First-principles data

Compound, Space group, Functional, Result
Au2ClI3K6, C2/m, r2SCAN+rVV10, per-atom electron population of the occupied K(3p) states 6.0; normalized first moment of the occupied K 3p projected density of states about the VBM -12.53 eV; per-atom electron population of the occupied Au(5d) states 9.9; normalized first moment of the occupied Au 5d projected density of states about the VBM -1.10 eV; per-atom electron population of the occupied I(5p) states 5.7; normalized first moment of the occupied I 5p projected density of states about the VBM -0.91 eV
CuFe2O9Sr3, P-3m1, r2SCAN+U, per-atom electron population of the occupied Cu(3d) states 9.0; centroid of the occupied Cu 3d PDOS (E_F = 0) -3.98 eV; per-atom electron population of the occupied Fe(3d) states 5.6; centroid of the occupied Fe 3d PDOS (E_F = 0) -5.40 eV; per-atom electron population of the occupied O(2p) states 5.1; centroid of the occupied O 2p PDOS (E_F = 0) -2.20 eV